{"compound": "monoclinic (P21/c) HfO2 with La on 6.25% of the cation sites, Ce on 3.12% of the cation sites and compensating vacancies on 1.56% of the O sites", "system": "stress-free, one quasi-random Hf29La2CeO63 cell", "method": "r2SCAN+rVV10", "remark": "not checked against measurements", "energy relative to the polar Pca21 phase [meV per formula unit]": -14.6}
{"compound": "Ti-doped orthorhombic Pbcn Hf0.5Zr0.5O2 with 3.12% of cation sites doped", "system": "stress-free, Zr16Hf15TiO64 SQS supercell, one configuration", "method": "DFT-PBEsol", "remark": "not checked against measurements", "energy relative to the polar Pca21 phase [meV per formula unit]": 76.6}
{"compound": "tetragonal HfO2:Sn (P42/nmc, Sn at 12.5% of cations)", "system": "stress-free, Hf28Sn4O64 SQS supercell, one configuration", "method": "DFT-r2SCAN", "remark": "the same calculation in r2SCAN+rVV10 missed its lab check; the tetragonal cell is distorted, and is tetragonal only on average", "energy relative to the polar Pca21 phase [meV per formula unit]": 58.3}
{"compound": "antipolar o-Hf0.5Zr0.5O2 (Pbca) with 9.38% Mg cation substitution compensated by 4.69% vacancies on the O sublattice", "system": "stress-free, Zr15Hf14Mg3O61 SQS supercell, one configuration", "method": "DFT-r2SCAN", "remark": "not checked against measurements", "energy relative to the polar Pca21 phase [meV per formula unit]": -12.0}
{"compound": "antipolar orthorhombic (Pbca) Hf0.5Zr0.5O2 with Lu on 6.25% of the cation sites and Ta on 6.25% of the cation sites", "system": "stress-free, one quasi-random Hf14Zr14Lu2Ta2O64 cell", "method": "DFT-r2SCAN", "remark": "not checked against measurements", "energy relative to the polar Pca21 phase [meV per formula unit]": -13.1}
{"compound": "P21/c ZrO2 with 9.38% of the cations replaced by Ni, charge-balanced by O vacancies at 4.69% site concentration", "system": "stress-free, Zr29Ni3O61 SQS supercell, one configuration", "method": "HSE06 on r2SCAN+rVV10 geometries", "remark": "not checked against measurements", "energy relative to the polar Pca21 phase [meV per formula unit]": -46.8}
{"compound": "P21/c ZrO2 with 3.12% of the cations replaced by Mn, charge-balanced by O vacancies at 1.56% site concentration", "system": "stress-free, Zr31MnO63 SQS supercell, one configuration", "method": "r2SCAN+rVV10", "remark": "not checked against measurements", "energy relative to the polar Pca21 phase [meV per formula unit]": -30.2}
{"compound": "antipolar orthorhombic (Pbca) HfO2 with B on 12.5% of the cation sites and compensating vacancies on 3.12% of the O sites", "system": "stress-free, one quasi-random Hf28B4O62 cell", "method": "DFT (LDA)", "remark": "not checked against measurements", "energy relative to the polar Pca21 phase [meV per formula unit]": -6.9}
{"compound": "HfO2 + 12.5 at.% Ga + 12.5 at.% Nb (cation basis), orthorhombic Pbca, antipolar", "system": "stress-free, Hf24Ga4Nb4O64 SQS supercell, one configuration", "method": "HSE06 on r2SCAN+rVV10 geometries", "remark": "not checked against measurements", "energy relative to the polar Pca21 phase [meV per formula unit]": 26.7}
{"compound": "La,Ti-codoped m-Hf0.5Zr0.5O2 (P21/c), 12.5% La and 6.25% Ti per cation site, compensating V_O on 3.12% of O sites", "system": "stress-free, Hf13Zr13La4Ti2O62 SQS supercell, one configuration", "method": "DFT (LDA)", "remark": "not checked against measurements", "energy relative to the polar Pca21 phase [meV per formula unit]": -2.5}
{"compound": "Hf0.5Zr0.5O2 in the centrosymmetric orthorhombic Pbcn structure with lanthanum substituting for 6.25% of the cations and fluorine for 3.12% of the anions", "system": "stress-free, Hf15Zr15La2O62F2 SQS supercell, one configuration", "method": "r2SCAN+rVV10", "remark": "not checked against measurements", "energy relative to the polar Pca21 phase [meV per formula unit]": 77.2}
{"compound": "Hf0.5Zr0.5O2 + 3.12 at.% Al + 3.12 at.% Ta (cation basis), orthorhombic Pbca, antipolar", "system": "stress-free, Hf15Zr15AlTaO64 SQS supercell, one configuration", "method": "DFT-r2SCAN", "remark": "not checked against measurements", "energy relative to the polar Pca21 phase [meV per formula unit]": -5.6}
{"compound": "tetragonal (P42/nmc) HfO2 with Ce on 12.5% of the cation sites, with the dopants clustered on neighbouring sites", "system": "stress-free, Hf28Ce4O64 cell", "method": "DFT-r2SCAN", "remark": "the same calculation in r2SCAN+rVV10 missed its lab check; the tetragonal cell is distorted, and is tetragonal only on average", "energy relative to the polar Pca21 phase [meV per formula unit]": 47.0}
{"compound": "antipolar orthorhombic (Pbca) HfO2 with Ti on 9.38% of the cation sites", "system": "stress-free, one quasi-random Hf29Ti3O64 cell", "method": "DFT-PBEsol", "remark": "not checked against measurements", "energy relative to the polar Pca21 phase [meV per formula unit]": -12.7}
{"compound": "monoclinic (P21/c) ZrO2 with Nb on 3.12% of cation sites and N on 1.56% of anion sites", "system": "stress-free, Zr31NbO63N SQS supercell, one configuration", "method": "HSE06 on r2SCAN+rVV10 geometries", "remark": "not checked against measurements", "energy relative to the polar Pca21 phase [meV per formula unit]": -65.0}
{"compound": "Al,Ge-codoped m-ZrO2 (P21/c), 12.5% Al and 6.25% Ge per cation site, compensating V_O on 3.12% of O sites", "system": "stress-free, Zr26Al4Ge2O62 SQS supercell, one configuration", "method": "DFT-r2SCAN", "remark": "not checked against measurements; the polar phase is strongly distorted", "energy relative to the polar Pca21 phase [meV per formula unit]": -84.5}